{"compound": "SiH2N(C(CH3)(NCH3))(CH3) adsorbed at the (10-11) facet of Ru", "method": "rev-vdW-DF2", "remark": "some starts fell apart, so it may be short-lived", "N-Si bond length within the adsorbate [Å]": 1.84, "longest Si-H bond length within the adsorbate [Å]": 1.89}
{"compound": "SiCl2N(C(CH3)(NCH3))(CH3) adsorbed on Ni/Si-terminated NiSi(010) (axes b < a < c)", "method": "rev-vdW-DF2", "N-Si bond length within the adsorbate [Å]": 1.81, "longest Si-Cl bond length within the adsorbate [Å]": 2.13}